Simulation summary

- HfVOs2P2 (P-62m): r²SCAN volume 14.2 Å³/atom
- Mn-Fe-Co compound MnFe$_{4}$Co$_{5}$ (C2/m): r²SCAN largest atomic moment 3.36 μB, magnetisation 2.41 T, size of the spin polarisation at Fermi level 55 %, lead of parallel spins over the best other order 147 meV per magnetic atom
- AcCrO$_{3}$ (actinium chromium oxide) (Pm-3m): r²SCAN+U formation energy -3.20 eV/atom
- diaspore (aluminium oxide hydroxide) (Pnma): r²SCAN magnetic moment 0.00 μB/atom
- K$_{6}$BeMoO$_{4}$F$_{6}$ (R3m): HSE06 computed least direct gap 6.57 eV
- NaMn$_{2}$GaO$_{4}$ (sodium manganese gallium oxide) (I-42m): r²SCAN largest atomic moment 3.94 μB, magnetisation 0.00 T, lead of parallel spins over the best other order -113 meV per magnetic atom
- K6MoPO6F5 (P3m1, no. 156): HSE06 computed band gap 4.70 eV
- CoFeO3 (R3c): r²SCAN+U formation energy -1.40 eV/atom